Calculated properties

Cd₃Hg₃SSe₅ (space group P3m1) / optB88-vdW / average volume per atom 30.0 A^3/atom
CuSnO₂ (space group P4/nmm) / PBEsol+D3(BJ) / theoretical energy band gap 0.00 eV
BaCaMg2O4 (space group P4/mmm) / MACE-MPA-0 (machine-learned potential) / average volume per atom 14.6 A^3/atom
Cd₃P₂ (space group Pn3̄m) / MACE-MPA-0 (machine-learned potential) / formation energy from the elements 0.13 eV per atom [measured: Cd3P2 (P42/nmc): formation enthalpy = -100.9 kJ/mol (298 K)]
CuGaSTe (space group I212121) / PET-OMAD-S (machine-learned potential) / K_0 64 GPa
BaSr₂Sn₃O₉ (space group P4/mmm) / optB88-vdW / effective mass of electrons 0.17 mₑ
SrNb₂C₂ (space group P2/m) / DFT-PBEsol / density of electronic states g(E) within roughly 0.2 eV on either side of the Fermi level 0.579 states/eV per atom
RhCoAl₂ (space group P4/mmm) / SevenNet-0 (machine-learned potential) / average volume per atom 12.7 A^3/atom
In3Ga2P2As3 (space group R3m) / r2SCAN+rVV10 / formation energy from the elements -0.35 eV per atom
WNb₂ReS₈ (space group P6̄m2) / GFN1-xTB (tight binding) (remark: without LO-TO splitting) / highest optical phonon frequency at Γ 429 cm-1
BaLaFe₂O₆ (space group Fm3̄m) / DFT (LDA) / average volume per atom 11.0 A^3/atom
PtTi2 (space group Fm-3m) / DFT-PBEsol / K_0 148 GPa